Relaxed structures from a DFT study of a neutral Te atom on Ge's site in H-covered Ge(001)-2×1

They can include metastable forms and reference structures, such as a clean host or a free molecule. Learned potentials proposed many of the starting structures, and made any amorphous part.

A slab (Ge111H24Te), relaxed in r2SCAN+rVV10 with the first 32 atoms held:
136
Lattice="11.3144 0 0 0 11.3144 0 0 0 32.5" pbc="T T F"
H 3.415 0.586 6
H 9.072 0.586 6
H 5.071 2.242 6
H 10.728 2.242 6
H 0.586 3.415 6
H 6.244 3.415 6
H 2.242 5.071 6
H 7.899 5.071 6
H 3.415 6.244 6
H 9.072 6.244 6
H 5.071 7.899 6
H 10.728 7.899 6
H 0.586 9.072 6
H 6.244 9.072 6
H 2.242 10.728 6
H 7.899 10.728 6
Ge 4.243 1.414 7
Ge 9.9 1.414 7
Ge 1.414 4.243 7
Ge 7.072 4.243 7
Ge 4.243 7.072 7
Ge 9.9 7.072 7
Ge 1.414 9.9 7
Ge 7.072 9.9 7
Ge 0 0 8.414
Ge 5.657 0 8.414
Ge 2.829 2.829 8.414
Ge 8.486 2.829 8.414
Ge 0 5.657 8.414
Ge 5.657 5.657 8.414
Ge 2.829 8.486 8.414
Ge 8.486 8.486 8.414
Ge 1.414 1.414 9.82
Ge 7.072 1.414 9.825
Ge 4.243 4.243 9.816
Ge 9.9 4.243 9.821
Ge 1.414 7.072 9.825
Ge 7.071 7.072 9.82
Ge 4.243 9.9 9.821
Ge 9.9 9.9 9.821
Ge 2.827 0 11.231
Ge 0 2.827 11.231
Ge 5.653 2.833 11.231
Ge 2.833 5.653 11.231
Ge 8.485 5.659 11.231
Ge 5.658 8.485 11.231
Ge 11.312 8.488 11.237
Ge 8.488 11.312 11.237
Ge 4.239 1.417 12.642
Ge 9.904 1.415 12.648
Ge 1.417 4.239 12.642
Ge 7.068 4.247 12.642
Ge 4.246 7.069 12.642
Ge 9.895 7.071 12.648
Ge 1.414 9.904 12.648
Ge 7.071 9.896 12.648
Ge 5.651 -0.001 14.05
Ge 8.486 2.835 14.05
Ge -0.001 5.651 14.05
Ge 2.834 8.486 14.05
Ge 0.006 0.006 14.071
Ge 2.818 2.818 14.065
Ge 5.667 5.668 14.065
Ge 8.479 8.479 14.071
Ge 1.413 1.413 15.512
Ge 7.078 1.408 15.453
Ge 4.242 4.243 15.452
Ge 9.9 4.243 15.471
Ge 1.407 7.078 15.453
Ge 7.072 7.073 15.513
Ge 4.243 9.9 15.471
Ge 9.899 9.9 15.469
Ge 8.486 0 16.881
Ge 5.659 2.826 16.853
Ge 11.286 2.825 16.915
Ge 2.826 5.66 16.853
Ge 8.514 5.661 16.914
Ge 5.66 8.514 16.914
Ge 11.313 8.487 16.882
Ge 2.824 11.286 16.914
Ge 4.289 1.387 18.273
Ge 9.879 1.387 18.335
Ge 7.099 4.197 18.273
Ge 1.387 4.289 18.274
Ge 4.196 7.099 18.274
Ge 9.92 7.099 18.335
Ge 1.386 9.88 18.335
Ge 7.099 9.92 18.335
Ge 2.713 2.713 19.553
Ge 5.773 5.773 19.552
Ge 5.692 0.027 19.759
Ge 8.459 2.794 19.759
Ge 0.026 5.693 19.76
Ge 2.792 8.459 19.76
Ge 8.526 8.527 19.766
Ge 11.273 11.273 19.765
Ge 1.395 1.397 21.1
Ge 9.899 4.243 21.077
Ge 7.089 7.09 21.099
Ge 4.242 9.901 21.077
Ge 7.091 1.394 21.278
Te 4.241 4.245 21.263
Ge 1.393 7.092 21.279
Ge 9.899 9.9 21.299
Ge 11.311 2.847 22.469
Ge 8.487 5.64 22.468
Ge 5.638 8.488 22.468
Ge 2.845 11.313 22.468
Ge 11.311 8.489 22.756
Ge 8.487 11.312 22.755
Ge 5.79 2.695 22.924
Ge 2.693 5.792 22.928
Ge 9.981 1.514 24.036
Ge 9.816 6.973 24.036
Ge 6.971 9.819 24.036
Ge 1.512 9.983 24.036
Ge 4.147 1.29 24.095
Ge 1.286 4.15 24.097
Ge 7.195 4.338 24.094
Ge 4.335 7.199 24.097
Ge 0.526 0.528 25.287
Ge 2.283 2.285 25.329
Ge 6.2 6.202 25.328
Ge 7.957 7.959 25.288
Ge 9.035 3.355 25.358
Ge 10.759 5.132 25.359
Ge 3.353 9.039 25.359
Ge 5.13 10.764 25.358
H 0.139 0.141 26.726
H 8.344 8.346 26.726
H 2.659 2.66 26.772
H 8.633 2.923 26.779
H 11.16 5.563 26.781
H 5.825 5.826 26.771
H 2.922 8.639 26.781
H 5.562 11.166 26.78

A slab (Ge111H24Te), relaxed in r2SCAN+rVV10 with the first 32 atoms held:
136
Lattice="11.3144 0 0 0 11.3144 0 0 0 32.5" pbc="T T F"
H 3.415 0.586 6
H 9.072 0.586 6
H 5.071 2.242 6
H 10.728 2.242 6
H 0.586 3.415 6
H 6.244 3.415 6
H 2.242 5.071 6
H 7.899 5.071 6
H 3.415 6.244 6
H 9.072 6.244 6
H 5.071 7.899 6
H 10.728 7.899 6
H 0.586 9.072 6
H 6.244 9.072 6
H 2.242 10.728 6
H 7.899 10.728 6
Ge 4.243 1.414 7
Ge 9.9 1.414 7
Ge 1.414 4.243 7
Ge 7.072 4.243 7
Ge 4.243 7.072 7
Ge 9.9 7.072 7
Ge 1.414 9.9 7
Ge 7.072 9.9 7
Ge 0 0 8.414
Ge 5.657 0 8.414
Ge 2.829 2.829 8.414
Ge 8.486 2.829 8.414
Ge 0 5.657 8.414
Ge 5.657 5.657 8.414
Ge 2.829 8.486 8.414
Ge 8.486 8.486 8.414
Ge 1.415 1.414 9.82
Ge 7.071 1.414 9.825
Ge 4.24 4.246 9.817
Ge 9.9 4.243 9.82
Ge 1.415 7.071 9.824
Ge 7.072 7.071 9.82
Ge 4.243 9.9 9.82
Ge 9.9 9.9 9.822
Ge 2.828 -0.001 11.23
Ge 0 2.827 11.23
Ge 5.65 2.835 11.227
Ge 2.831 5.655 11.237
Ge 8.487 5.658 11.23
Ge 0 8.486 11.234
Ge 5.659 8.486 11.23
Ge 8.487 11.313 11.238
Ge 4.237 1.422 12.638
Ge 9.905 1.416 12.648
Ge 1.414 4.237 12.645
Ge 7.064 4.248 12.638
Ge 4.248 7.072 12.645
Ge 9.9 7.07 12.645
Ge 1.416 9.9 12.646
Ge 7.07 9.895 12.648
Ge 5.655 0.012 14.043
Ge 8.474 2.831 14.043
Ge 0.006 -0.001 14.064
Ge 2.819 2.819 14.066
Ge 0.003 5.654 14.055
Ge 5.667 5.667 14.065
Ge 2.831 8.483 14.055
Ge 8.487 8.48 14.064
Ge 1.405 1.412 15.5
Ge 7.08 1.406 15.461
Ge 4.241 4.244 15.456
Ge 9.878 4.249 15.452
Ge 1.417 7.069 15.467
Ge 7.074 7.081 15.499
Ge 4.237 9.922 15.453
Ge 9.903 9.897 15.469
Ge 5.66 2.826 16.854
Ge 11.253 2.821 16.878
Ge 2.834 5.651 16.875
Ge 8.51 5.667 16.91
Ge 0.003 8.483 16.88
Ge 5.664 8.547 16.878
Ge 2.819 11.291 16.911
Ge 8.492 11.308 16.884
Ge 1.362 4.256 18.249
Ge 4.23 7.124 18.249
Ge 4.322 1.36 18.281
Ge 9.876 1.387 18.332
Ge 7.126 4.164 18.281
Ge 9.933 7.091 18.336
Ge 1.395 9.867 18.336
Ge 7.099 9.924 18.332
Ge 2.694 2.66 19.535
Ge 5.826 5.792 19.534
Ge 5.727 0.03 19.785
Ge 8.456 2.759 19.785
Ge 0.038 5.678 19.758
Ge 2.807 8.448 19.759
Ge 8.532 8.524 19.757
Ge 11.276 11.269 19.757
Te 3.751 4.735 20.776
Ge 1.404 1.364 21.128
Ge 9.896 4.242 21.074
Ge 7.122 7.082 21.128
Ge 4.243 9.904 21.074
Ge 7.006 1.48 21.337
Ge 1.367 7.119 21.281
Ge 9.866 9.935 21.285
Ge 2.877 0 22.501
Ge 0.003 2.841 22.456
Ge 8.486 5.609 22.5
Ge 5.644 8.482 22.456
Ge 8.448 0.038 22.732
Ge 5.507 2.979 22.681
Ge 11.276 8.523 22.73
Ge 2.676 5.809 22.952
Ge 9.986 1.506 24.024
Ge 9.829 6.981 24.02
Ge 6.979 9.814 24.024
Ge 1.505 9.971 24.02
Ge 4.229 1.334 24.063
Ge 1.324 4.102 24.096
Ge 7.151 4.257 24.063
Ge 4.383 7.161 24.096
Ge 0.525 0.509 25.277
Ge 2.321 2.228 25.317
Ge 9.049 3.371 25.322
Ge 10.796 5.138 25.321
Ge 6.257 6.164 25.317
Ge 7.976 7.96 25.277
Ge 3.347 9.003 25.321
Ge 5.114 10.75 25.322
H 0.125 0.119 26.71
H 11.202 5.562 26.744
H 8.366 8.36 26.71
H 2.924 8.597 26.743
H 2.651 2.632 26.765
H 8.713 2.945 26.762
H 5.853 5.835 26.764
H 5.541 11.086 26.763

A slab (Ge111H24Te), relaxed in r2SCAN+rVV10 with the first 32 atoms held:
136
Lattice="11.3144 0 0 0 11.3144 0 0 0 32.5" pbc="T T F"
H 3.415 0.586 6
H 9.072 0.586 6
H 5.071 2.242 6
H 10.728 2.242 6
H 0.586 3.415 6
H 6.244 3.415 6
H 2.242 5.071 6
H 7.899 5.071 6
H 3.415 6.244 6
H 9.072 6.244 6
H 5.071 7.899 6
H 10.728 7.899 6
H 0.586 9.072 6
H 6.244 9.072 6
H 2.242 10.728 6
H 7.899 10.728 6
Ge 4.243 1.414 7
Ge 9.9 1.414 7
Ge 1.414 4.243 7
Ge 7.072 4.243 7
Ge 4.243 7.072 7
Ge 9.9 7.072 7
Ge 1.414 9.9 7
Ge 7.072 9.9 7
Ge 0 0 8.414
Ge 5.657 0 8.414
Ge 2.829 2.829 8.414
Ge 8.486 2.829 8.414
Ge 0 5.657 8.414
Ge 5.657 5.657 8.414
Ge 2.829 8.486 8.414
Ge 8.486 8.486 8.414
Ge 1.414 1.414 9.819
Ge 7.071 1.414 9.824
Ge 4.243 4.243 9.824
Ge 9.901 4.242 9.819
Ge 1.414 7.072 9.824
Ge 7.071 7.072 9.816
Ge 4.242 9.901 9.819
Ge 9.9 9.9 9.824
Ge 2.827 0.001 11.229
Ge 8.487 0.001 11.238
Ge 0.001 2.828 11.229
Ge 5.656 2.828 11.238
Ge 2.828 5.656 11.238
Ge 8.484 5.659 11.225
Ge 0.001 8.487 11.238
Ge 5.658 8.485 11.225
Ge 4.238 1.41 12.648
Ge 9.905 1.419 12.648
Ge 1.41 4.238 12.648
Ge 7.076 4.248 12.642
Ge 4.247 7.076 12.642
Ge 9.895 7.067 12.642
Ge 1.418 9.905 12.648
Ge 7.066 9.896 12.642
Ge 0.008 0.008 14.065
Ge 2.821 2.821 14.065
Ge 8.494 2.84 14.058
Ge 11.303 5.649 14.058
Ge 5.662 5.662 14.057
Ge 2.84 8.494 14.058
Ge 8.481 8.481 14.057
Ge 5.649 11.303 14.058
Ge 7.071 1.415 15.444
Ge 1.414 7.072 15.444
Ge 1.414 1.415 15.505
Ge 4.244 4.244 15.458
Ge 9.902 4.241 15.501
Ge 7.071 7.072 15.488
Ge 4.24 9.903 15.501
Ge 9.898 9.899 15.458
Ge 2.828 0.001 16.934
Ge 8.491 0.012 16.855
Ge 0 2.829 16.934
Ge 5.651 2.818 16.855
Ge 2.817 5.652 16.855
Ge 8.479 5.664 16.921
Ge 0.011 8.492 16.855
Ge 5.663 8.48 16.921
Ge 4.261 1.443 18.319
Ge 9.881 1.386 18.319
Ge 7.068 4.19 18.295
Ge 1.442 4.262 18.319
Ge 4.189 7.069 18.295
Ge 9.953 7.075 18.295
Ge 1.386 9.882 18.319
Ge 7.074 9.954 18.295
Ge 5.445 5.446 19.619
Ge 8.697 8.698 19.619
Ge 5.694 0.055 19.741
Ge 8.448 2.775 19.741
Ge 2.85 2.851 19.743
Ge 0.054 5.695 19.741
Ge 2.774 8.449 19.741
Ge 11.292 11.293 19.743
Ge 9.949 4.194 21.022
Ge 4.193 9.95 21.023
Ge 1.413 1.415 21.07
Te 7.07 7.073 21.054
Ge 7.07 1.415 21.27
Ge 4.194 4.197 21.315
Ge 1.413 7.072 21.27
Ge 9.946 9.948 21.315
Ge 2.817 0.012 22.452
Ge 0.01 2.819 22.452
Ge 8.64 5.503 22.554
Ge 5.5 8.643 22.556
Ge 8.481 0.025 22.748
Ge 5.66 2.806 22.748
Ge 2.804 5.662 22.748
Ge 0.022 8.483 22.748
Ge 4.152 1.318 24.033
Ge 9.989 1.512 24.034
Ge 1.316 4.154 24.034
Ge 1.51 9.991 24.033
Ge 7.149 4.29 24.068
Ge 9.852 6.994 24.067
Ge 4.287 7.152 24.069
Ge 6.991 9.856 24.069
Ge 0.535 0.537 25.29
Ge 2.291 2.293 25.29
Ge 9.031 3.352 25.338
Ge 10.79 5.112 25.338
Ge 6.195 6.197 25.273
Ge 7.945 7.948 25.273
Ge 3.349 9.034 25.34
Ge 5.109 10.793 25.34
H 0.146 0.148 26.727
H 2.68 2.682 26.727
H 5.815 5.816 26.714
H 8.327 8.327 26.714
H 8.64 2.944 26.771
H 11.199 5.503 26.771
H 2.939 8.645 26.773
H 5.498 11.203 26.773

A slab (Ge111H24Te), relaxed in r2SCAN+rVV10 with the first 32 atoms held:
136
Lattice="11.3144 0 0 0 11.3144 0 0 0 32.5" pbc="T T F"
H 3.415 0.586 6
H 9.072 0.586 6
H 5.071 2.242 6
H 10.728 2.242 6
H 0.586 3.415 6
H 6.244 3.415 6
H 2.242 5.071 6
H 7.899 5.071 6
H 3.415 6.244 6
H 9.072 6.244 6
H 5.071 7.899 6
H 10.728 7.899 6
H 0.586 9.072 6
H 6.244 9.072 6
H 2.242 10.728 6
H 7.899 10.728 6
Ge 4.243 1.414 7
Ge 9.9 1.414 7
Ge 1.414 4.243 7
Ge 7.072 4.243 7
Ge 4.243 7.072 7
Ge 9.9 7.072 7
Ge 1.414 9.9 7
Ge 7.072 9.9 7
Ge 0 0 8.414
Ge 5.657 0 8.414
Ge 2.829 2.829 8.414
Ge 8.486 2.829 8.414
Ge 0 5.657 8.414
Ge 5.657 5.657 8.414
Ge 2.829 8.486 8.414
Ge 8.486 8.486 8.414
Ge 1.414 1.412 9.821
Ge 7.07 1.419 9.822
Ge 4.248 4.242 9.822
Ge 9.899 4.241 9.82
Ge 1.414 7.072 9.826
Ge 7.069 7.071 9.82
Ge 4.24 9.9 9.821
Ge 9.901 9.9 9.826
Ge 8.484 0.006 11.23
Ge 5.648 2.82 11.243
Ge 11.312 2.825 11.229
Ge 2.835 5.655 11.23
Ge 8.482 5.654 11.229
Ge 5.653 8.483 11.229
Ge 11.309 8.481 11.244
Ge 2.822 11.308 11.236
Ge 1.421 4.235 12.627
Ge 7.069 4.241 12.646
Ge 9.889 7.06 12.65
Ge 7.063 9.907 12.628
Ge 4.231 1.403 12.657
Ge 9.904 1.411 12.653
Ge 4.239 7.076 12.653
Ge 1.411 9.897 12.66
Ge 0.008 5.642 14.04
Ge 8.47 8.494 14.04
Ge 2.801 2.808 14.063
Ge 8.483 2.83 14.063
Ge 5.658 5.655 14.063
Ge 2.824 8.482 14.081
Ge 5.636 11.287 14.063
Ge 11.31 11.311 14.081
Ge 1.405 1.4 15.521
Ge 7.082 1.377 15.451
Ge 9.937 4.218 15.467
Ge 4.204 4.255 15.451
Ge 1.394 7.061 15.47
Ge 7.046 7.109 15.467
Ge 4.228 9.892 15.521
Ge 9.889 9.88 15.47
Ge 5.505 2.678 16.779
Ge 8.618 5.789 16.774
Ge 2.785 5.634 16.887
Ge 11.307 8.479 16.886
Ge 8.461 11.272 16.886
Ge 11.296 2.805 16.953
Ge 5.632 8.468 16.954
Ge 2.801 11.287 16.958
Ge 9.881 1.316 18.326
Ge 1.406 4.239 18.344
Ge 4.143 7.055 18.326
Ge 7.066 9.894 18.344
Ge 4.214 1.387 18.386
Te 7.04 4.214 18.38
Ge 9.933 7.106 18.357
Ge 1.369 9.856 18.353
Ge 2.8 2.827 19.779
Ge 11.312 5.647 19.769
Ge 2.736 8.416 19.78
Ge 8.474 8.485 19.769
Ge 11.242 11.224 19.78
Ge 5.654 11.288 19.78
Ge 8.561 2.551 19.937
Ge 5.377 5.734 19.938
Ge 1.359 1.371 21.099
Ge 9.885 4.203 21.122
Ge 7.029 7.058 21.122
Ge 4.198 9.846 21.099
Ge 1.369 7.02 21.3
Ge 9.847 9.857 21.3
Ge 7.008 1.309 21.351
Ge 4.135 4.181 21.351
Ge 11.286 2.787 22.503
Ge 8.42 5.594 22.467
Ge 5.613 8.459 22.503
Ge 2.776 11.263 22.463
Ge 5.598 2.772 22.771
Ge 2.747 5.609 22.805
Ge 11.256 8.429 22.753
Ge 8.436 11.235 22.804
Ge 4.093 1.267 24.047
Ge 9.938 1.451 24.046
Ge 7.095 4.269 24.043
Ge 9.75 6.923 24.036
Ge 4.277 7.111 24.046
Ge 1.444 9.932 24.03
Ge 1.269 4.108 24.106
Ge 6.934 9.758 24.105
Ge 0.48 0.472 25.306
Ge 2.241 2.225 25.331
Ge 8.948 3.298 25.311
Ge 10.693 5.065 25.326
Ge 6.125 6.122 25.311
Ge 7.891 7.868 25.325
Ge 3.298 8.968 25.307
Ge 5.051 10.729 25.331
H 0.089 0.07 26.739
H 8.545 2.904 26.742
H 5.731 5.719 26.742
H 2.897 8.577 26.739
H 2.642 2.573 26.774
H 11.043 5.469 26.768
H 8.295 8.217 26.768
H 5.399 11.13 26.774

A slab (Ge111H24Te), relaxed in r2SCAN+rVV10 with the first 32 atoms held:
136
Lattice="11.3144 0 0 0 11.3144 0 0 0 32.5" pbc="T T F"
H 3.415 0.586 6
H 9.072 0.586 6
H 5.071 2.242 6
H 10.728 2.242 6
H 0.586 3.415 6
H 6.244 3.415 6
H 2.242 5.071 6
H 7.899 5.071 6
H 3.415 6.244 6
H 9.072 6.244 6
H 5.071 7.899 6
H 10.728 7.899 6
H 0.586 9.072 6
H 6.244 9.072 6
H 2.242 10.728 6
H 7.899 10.728 6
Ge 4.243 1.414 7
Ge 9.9 1.414 7
Ge 1.414 4.243 7
Ge 7.072 4.243 7
Ge 4.243 7.072 7
Ge 9.9 7.072 7
Ge 1.414 9.9 7
Ge 7.072 9.9 7
Ge 0 0 8.414
Ge 5.657 0 8.414
Ge 2.829 2.829 8.414
Ge 8.486 2.829 8.414
Ge 0 5.657 8.414
Ge 5.657 5.657 8.414
Ge 2.829 8.486 8.414
Ge 8.486 8.486 8.414
Ge 1.411 1.413 9.818
Ge 7.07 1.418 9.824
Ge 4.251 4.242 9.821
Ge 9.898 4.243 9.819
Ge 1.414 7.074 9.827
Ge 7.073 7.063 9.813
Ge 4.24 9.9 9.82
Ge 9.9 9.904 9.825
Ge 2.821 0 11.23
Ge 8.488 0.01 11.236
Ge 5.654 2.826 11.246
Ge 11.309 2.826 11.226
Ge 2.846 5.663 11.227
Ge 8.488 5.659 11.232
Ge -0.001 8.493 11.243
Ge 5.653 8.468 11.213
Ge 1.433 4.234 12.61
Ge 9.902 7.068 12.649
Ge 7.07 9.875 12.605
Ge 4.234 1.4 12.651
Ge 9.9 1.427 12.66
Ge 7.078 4.245 12.651
Ge 4.244 7.082 12.659
Ge 1.415 9.909 12.661
Ge 0.045 5.655 14.018
Ge 8.483 8.5 14.049
Ge 5.639 11.246 14.019
Ge 0.003 0.014 14.078
Ge 2.805 2.816 14.057
Ge 8.485 2.843 14.083
Ge 5.667 5.664 14.066
Ge 2.83 8.499 14.083
Ge 7.052 1.342 15.399
Ge 4.179 4.291 15.447
Ge 1.402 1.425 15.524
Ge 9.964 4.263 15.454
Ge 1.411 7.074 15.468
Ge 7.019 7.149 15.483
Ge 4.234 9.903 15.522
Ge 9.89 9.911 15.476
Ge 5.458 2.657 16.718
Ge 8.658 5.883 16.773
Ge 8.469 0.002 16.89
Ge 2.819 5.697 16.911
Ge 0.013 8.51 16.874
Ge 2.812 0.002 16.952
Ge 11.302 2.837 16.96
Ge 5.61 8.49 16.984
Te 7.581 3.719 17.825
Ge 1.441 4.265 18.334
Ge 1.422 9.845 18.346
Ge 7.09 9.918 18.338
Ge 9.934 1.315 18.352
Ge 4.205 1.427 18.398
Ge 4.255 6.996 18.402
Ge 9.958 7.172 18.388
Ge 5.72 5.432 19.624
Ge 5.679 0.017 19.762
Ge 2.84 2.893 19.808
Ge 0.039 5.688 19.756
Ge 2.807 8.418 19.757
Ge 8.475 8.517 19.798
Ge 0.001 11.218 19.775
Ge 8.608 2.604 19.969
Ge 6.987 7.018 21.016
Ge 1.397 1.411 21.085
Ge 9.912 4.284 21.131
Ge 4.224 9.889 21.082
Ge 4.238 4.315 21.273
Ge 1.406 7.066 21.292
Ge 9.882 9.889 21.293
Ge 6.995 1.376 21.358
Ge 8.431 5.683 22.443
Ge 5.652 8.468 22.435
Ge 2.815 -0.001 22.451
Ge -0.001 2.829 22.48
Ge 5.585 2.856 22.749
Ge 11.29 8.47 22.746
Ge 2.796 5.641 22.768
Ge 8.467 11.291 22.769
Ge 4.129 1.327 24.032
Ge 9.957 1.5 24.026
Ge 7.124 4.324 24.009
Ge 9.782 6.974 24.024
Ge 4.305 7.159 24.01
Ge 6.96 9.793 24.028
Ge 1.48 9.979 24.011
Ge 1.302 4.16 24.071
Ge 0.504 0.517 25.277
Ge 2.267 2.279 25.304
Ge 8.968 3.351 25.283
Ge 10.726 5.109 25.299
Ge 6.159 6.183 25.275
Ge 7.926 7.939 25.292
Ge 3.344 9.018 25.276
Ge 5.105 10.78 25.283
H 0.115 0.123 26.713
H 2.655 2.632 26.75
H 8.568 2.953 26.715
H 11.088 5.504 26.741
H 5.773 5.793 26.713
H 8.309 8.315 26.733
H 2.953 8.639 26.715
H 5.482 11.152 26.727

A slab (Ge111H24Te), relaxed in r2SCAN+rVV10 with the first 32 atoms held:
136
Lattice="11.3144 0 0 0 11.3144 0 0 0 32.5" pbc="T T F"
H 3.415 0.586 6
H 9.072 0.586 6
H 5.071 2.242 6
H 10.728 2.242 6
H 0.586 3.415 6
H 6.244 3.415 6
H 2.242 5.071 6
H 7.899 5.071 6
H 3.415 6.244 6
H 9.072 6.244 6
H 5.071 7.899 6
H 10.728 7.899 6
H 0.586 9.072 6
H 6.244 9.072 6
H 2.242 10.728 6
H 7.899 10.728 6
Ge 4.243 1.414 7
Ge 9.9 1.414 7
Ge 1.414 4.243 7
Ge 7.072 4.243 7
Ge 4.243 7.072 7
Ge 9.9 7.072 7
Ge 1.414 9.9 7
Ge 7.072 9.9 7
Ge 0 0 8.414
Ge 5.657 0 8.414
Ge 2.829 2.829 8.414
Ge 8.486 2.829 8.414
Ge 0 5.657 8.414
Ge 5.657 5.657 8.414
Ge 2.829 8.486 8.414
Ge 8.486 8.486 8.414
Ge 1.416 1.416 9.829
Ge 7.082 1.396 9.819
Ge 4.246 4.246 9.826
Ge 9.913 4.238 9.816
Ge 1.396 7.082 9.819
Ge 7.069 7.07 9.825
Ge 4.237 9.913 9.816
Ge 9.9 9.9 9.835
Ge 2.828 0.001 11.244
Ge 0.001 2.828 11.245
Ge 5.645 2.789 11.219
Ge 2.789 5.645 11.219
Ge 8.522 5.674 11.219
Ge 5.673 8.522 11.219
Ge 8.494 0.003 11.262
Ge 0.002 8.495 11.262
Ge 7.235 4.078 12.529
Ge 4.077 7.235 12.529
Ge 4.244 1.401 12.675
Ge 9.925 1.411 12.674
Ge 1.401 4.245 12.675
Ge 9.906 7.074 12.684
Ge 1.411 9.926 12.674
Ge 7.074 9.906 12.684
Ge 0.029 0.029 14.104
Ge 5.663 0.005 14.103
Ge 2.803 2.803 14.081
Ge 8.548 2.81 14.12
Ge 0.005 5.664 14.103
Te 5.697 5.698 14.099
Ge 2.81 8.549 14.12
Ge 8.529 8.529 14.106
Ge 7.09 1.417 15.501
Ge 1.417 7.091 15.501
Ge 9.935 9.935 15.512
Ge 1.423 1.424 15.562
Ge 4.117 4.117 15.639
Ge 9.926 4.262 15.555
Ge 4.262 9.927 15.555
Ge 7.256 7.257 15.747
Ge 8.512 0.022 16.922
Ge 5.707 2.821 16.948
Ge 2.821 5.707 16.947
Ge 0.022 8.512 16.921
Ge 2.852 0.027 16.993
Ge 0.026 2.853 16.993
Ge 8.558 5.664 17.046
Ge 5.663 8.559 17.046
Ge 9.897 1.416 18.374
Ge 4.294 1.453 18.391
Ge 7.071 4.244 18.393
Ge 1.453 4.294 18.391
Ge 4.244 7.071 18.393
Ge 9.98 7.127 18.404
Ge 1.416 9.898 18.374
Ge 7.127 9.98 18.405
Ge 5.726 0.079 19.828
Ge 8.484 2.82 19.805
Ge 2.893 2.894 19.792
Ge 5.648 5.648 19.808
Ge 0.079 5.726 19.828
Ge 2.82 8.484 19.805
Ge 8.55 8.551 19.796
Ge 11.306 11.306 19.79
Ge 1.442 1.443 21.101
Ge 9.929 4.275 21.116
Ge 7.102 7.103 21.109
Ge 4.275 9.929 21.116
Ge 7.102 1.458 21.336
Ge 4.268 4.269 21.321
Ge 1.457 7.103 21.336
Ge 9.93 9.93 21.314
Ge 2.857 0.033 22.479
Ge 0.032 2.857 22.479
Ge 8.512 5.689 22.485
Ge 5.688 8.513 22.485
Ge 8.521 0.034 22.777
Ge 5.689 2.87 22.79
Ge 2.87 5.689 22.79
Ge 0.033 8.522 22.777
Ge 4.184 1.361 24.05
Ge 1.36 4.185 24.05
Ge 9.846 7.019 24.048
Ge 7.019 9.846 24.048
Ge 10.023 1.533 24.053
Ge 7.188 4.372 24.066
Ge 4.372 7.188 24.066
Ge 1.532 10.023 24.053
Ge 0.568 0.569 25.318
Ge 2.325 2.326 25.315
Ge 9.055 3.397 25.311
Ge 10.813 5.156 25.307
Ge 6.236 6.237 25.333
Ge 7.993 7.993 25.317
Ge 3.396 9.055 25.312
Ge 5.156 10.814 25.307
H 11.199 5.541 26.746
H 5.541 11.199 26.746
H 0.184 0.184 26.757
H 2.713 2.714 26.752
H 8.678 3.012 26.752
H 5.853 5.854 26.772
H 8.386 8.386 26.75
H 3.012 8.679 26.752
